Calculated properties

HSE06 predicts that KPrSiS$_{4}$ (P2$_{1}$, No. 4) (remark: 4f levels left out) has a computed least direct gap of 3.67 eV.
r2SCAN predicts that TlVO$_{3}$ (thallium metavanadate) (Pbcm, No. 57) has a density of 6.05 g/cm³, an energy above competing phases of 2 meV/atom and a cohesive energy of 5.16 eV/atom. As measured, it has a density of 6.09 g/cm³ (290 K).
r2SCAN+rVV10 gives Rb$_{2}$MoO$_{2}$S$_{2}$ (C2/c, No. 15) a net magnetic moment of 0.00 μB per atom.
r2SCAN+rVV10 gives RhSbAs (Pmn2$_{1}$, No. 31) a density of 8.44 g/cm³, an energy above competing phases of 79 meV/atom, a cohesive energy of 4.38 eV/atom and a states at Fermi level of 0.26 per eV per atom. In the lab, RhSbAs (arsenopyrite, P21/c) shows a density of 8.55 g/cm³ (298 K).